Calculations on the Ta_Hf-La_Hf complex in HfO2 (Pca21) (charge -3, spin 1/2, about C1 symmetry, nucleus: Hf with 7 O at 2.05 to 2.20 Å, 3.44 Å from the atom with the most spin) with DD-PBE0 on HSE06 geometries (remark: hardly checked against measurements for such a metal; the electron may be partly the host's own; the isotropic part lacks core polarization) yield an A_iso(¹⁷⁷Hf) of 31.0 MHz and an axial part (A∥ − A_iso)/2 of the ¹⁷⁷Hf hyperfine tensor of -0.67 MHz.